Mg2C3 [Pnnm] by r²SCAN → electronic permittivity by r2SCAN 5.15
RbNi(SeH)Se [Fmm2] by r²SCAN → electronic permittivity by r2SCAN 7.13